Computed values

1. Ca2Ag9Sn (R-3m, rhombohedral): r2SCAN field gradient Vzz (Ca) -0.01 ×10²¹ V/m², field gradient Vzz (Sn) -8.57 ×10²¹ V/m², field gradient's asymmetry (Sn) 0.00
2. BaCuScTe2Se (Cmcm, orthorhombic): r2SCAN+rVV10 field gradient Vzz (Te) 7.22 ×10²¹ V/m², field gradient's asymmetry (Te) 0.36, field gradient Vzz (Se) 6.53 ×10²¹ V/m², field gradient's asymmetry (Se) 0.04
3. Ti5CuSb2 (I4/mcm, tetragonal): r2SCAN field gradient Vzz (Cu) 2.95 ×10²¹ V/m², field gradient's asymmetry (Cu) 0.00, quadrupole coupling size (Cu) 15.7 MHz, highest NQR line (Cu) 7.85 MHz, field gradient Vzz (Sb) 12.0 ×10²¹ V/m², field gradient's asymmetry (Sb) 0.81
4. YW2Fe10 (Immm): r2SCAN field gradient Vzz (Y) -1.02 ×10²¹ V/m², field gradient's asymmetry (Y) 0.87, field gradient Vzz (W) -8.36 ×10²¹ V/m², field gradient's asymmetry (W) 0.31
5. TaNiIr (Cmcm, orthorhombic): r2SCAN field gradient Vzz (Ta) 15.1 ×10²¹ V/m², field gradient's asymmetry (Ta) 0.20, quadrupole coupling size (Ta) 1154 MHz, highest NQR line (Ta) 246 MHz, field gradient Vzz (Ni) 2.02 ×10²¹ V/m², field gradient's asymmetry (Ni) 0.62
6. Rb3NaPu2Se6 (C2/m, monoclinic): r2SCAN+rVV10 field gradient Vzz (Na) 0.37 ×10²¹ V/m², field gradient's asymmetry (Na) 0.30, quadrupole coupling size (Na) 0.929 MHz, highest NQR line (Na) 0.471 MHz
7. Ti2Ag (Cmcm): r2SCAN field gradient Vzz (Ag) 2.43 ×10²¹ V/m², field gradient's asymmetry (Ag) 0.12
8. Na2MnZr2Te6 (C2/m, monoclinic): r2SCAN+rVV10 field gradient Vzz (Na) 0.115 ×10²¹ V/m², field gradient's asymmetry (Na) 0.71, quadrupole coupling size (Na) 0.289 MHz, highest NQR line (Na) 0.156 MHz, field gradient Vzz (Mn) -0.77 ×10²¹ V/m², field gradient's asymmetry (Mn) 0.56
9. SrPdGa2Si (Imm2, orthorhombic): r2SCAN field gradient Vzz (Sr) 0.84 ×10²¹ V/m², field gradient's asymmetry (Sr) 0.58, quadrupole coupling size (Sr) 6.19 MHz, highest NQR line (Sr) 1.00 MHz, field gradient Vzz (Pd) 3.31 ×10²¹ V/m², field gradient's asymmetry (Pd) 0.20
10. Y2PdPt3Si4 (P-4m2, tetragonal): r2SCAN field gradient Vzz (Y) 2.67 ×10²¹ V/m², field gradient's asymmetry (Y) 0.24, field gradient Vzz (Pd) 1.76 ×10²¹ V/m², field gradient's asymmetry (Pd) 0.00, quadrupole coupling size (Pd) 28.1 MHz, highest NQR line (Pd) 8.43 MHz
11. K3Y(PO4)2 (P-3m1, trigonal): r2SCAN field gradient Vzz (Y) 1.41 ×10²¹ V/m², field gradient's asymmetry (Y) 0.00, field gradient Vzz (P) -3.38 ×10²¹ V/m², field gradient's asymmetry (P) 0.00
12. LaNi3Pt2 (P6/mmm): r2SCAN field gradient Vzz (La) 16.9 ×10²¹ V/m², field gradient's asymmetry (La) 0.00, quadrupole coupling size (La) 84.1 MHz, highest NQR line (La) 18.0 MHz, field gradient Vzz (Ni) 1.68 ×10²¹ V/m², field gradient's asymmetry (Ni) 0.65
13. BaCa3Pd (I4mm): r2SCAN+rVV10 field gradient Vzz (Ba) -0.87 ×10²¹ V/m², field gradient's asymmetry (Ba) 0.00, quadrupole coupling size (Ba) 4.95 MHz, highest NQR line (Ba) 2.48 MHz, field gradient Vzz (Pd) 3.43 ×10²¹ V/m², field gradient's asymmetry (Pd) 0.00
14. Rb2CeBr4Cl2 (C2/m, monoclinic): r2SCAN+rVV10 field gradient Vzz (Rb) -1.49 ×10²¹ V/m², field gradient's asymmetry (Rb) 0.03, quadrupole coupling size (Rb) 4.80 MHz, highest NQR line (Rb) 2.40 MHz, field gradient Vzz (Ce) -6.86 ×10²¹ V/m², field gradient's asymmetry (Ce) 0.10
15. Na2PuSe2S (C2/m): r2SCAN field gradient Vzz (Se) -2.47 ×10²¹ V/m², field gradient's asymmetry (Se) 0.24, field gradient Vzz (S) 1.43 ×10²¹ V/m², field gradient's asymmetry (S) 0.67, quadrupole coupling size (S) 2.41 MHz, highest NQR line (S) 1.29 MHz
16. Cs2CoF6 (Fm-3m, cubic): r2SCAN+U field gradient Vzz (Cs) 0.59 ×10²¹ V/m², field gradient's asymmetry (Cs) 0.00, quadrupole coupling size (Cs) 0.049 MHz, highest NQR line (Cs) 0.010 MHz, field gradient Vzz (Co) 14.5 ×10²¹ V/m², field gradient's asymmetry (Co) 0.00
17. Mg2TiZn3 (P4/mmm): r2SCAN field gradient Vzz (Mg) -0.12 ×10²¹ V/m², field gradient's asymmetry (Mg) 0.00, quadrupole coupling size (Mg) 0.573 MHz, highest NQR line (Mg) 0.172 MHz, field gradient Vzz (Ti) 3.72 ×10²¹ V/m², field gradient's asymmetry (Ti) 0.00
18. Na3Cd2Cl7 (Cmc21): r2SCAN field gradient Vzz (Cd) -3.12 ×10²¹ V/m², field gradient's asymmetry (Cd) 0.50
19. Al2Si2O7 (C2/c, monoclinic): r2SCAN field gradient Vzz (Al) -2.60 ×10²¹ V/m², field gradient's asymmetry (Al) 0.40, quadrupole coupling size (Al) 9.23 MHz, highest NQR line (Al) 2.69 MHz, field gradient Vzz (Si) -1.98 ×10²¹ V/m², field gradient's asymmetry (Si) 0.47
20. Li6Ni2O7 (P-1, triclinic): r2SCAN+U field gradient Vzz (Ni) 4.04 ×10²¹ V/m², field gradient's asymmetry (Ni) 0.75, quadrupole coupling size (Ni) 15.8 MHz, highest NQR line (Ni) 8.63 MHz
21. Zr2Pd9Bi (P4/mmm, tetragonal): r2SCAN field gradient Vzz (Zr) -0.46 ×10²¹ V/m², field gradient's asymmetry (Zr) 0.00, quadrupole coupling size (Zr) 1.94 MHz, highest NQR line (Zr) 0.583 MHz, field gradient Vzz (Bi) 11.5 ×10²¹ V/m², field gradient's asymmetry (Bi) 0.00
22. Ni3Te4Se2 (C2/m, monoclinic): r2SCAN field gradient Vzz (Se) 16.5 ×10²¹ V/m², field gradient's asymmetry (Se) 0.59
23. BaLaAgSe2S (Cmcm): r2SCAN+rVV10 field gradient Vzz (S) -5.43 ×10²¹ V/m², field gradient's asymmetry (S) 0.94, quadrupole coupling size (S) 9.11 MHz, highest NQR line (S) 5.19 MHz
24. LaMgNiSn2 (P4/nmm): r2SCAN field gradient Vzz (La) 6.71 ×10²¹ V/m², field gradient's asymmetry (La) 0.00, quadrupole coupling size (La) 33.4 MHz, highest NQR line (La) 7.16 MHz, field gradient Vzz (Mg) -0.60 ×10²¹ V/m², field gradient's asymmetry (Mg) 0.00